Computed values

| Formula | Case | Theory | Remark | Thermodynamic charge transition level ε(+1/0) referenced to the In₀.₅Ga₀.₅As valence band maximum [eV] |
|---|---|---|---|---|
| a Ga vacancy near the interface of Al2O3 on As-terminated In0.5Ga0.5As(001) | 8.3 Å into the In0.5Ga0.5As from interface 1, the upper As-terminated (001) face of In0.5Ga0.5As against Al2O3, at a site bonded to 4 As | TASK | one site in one model; a metastable level in HSE06; the defect moves or rebonds away from this site; not converged with the cell's size; the same calculation in HSE06 missed its lab check | 0.77 |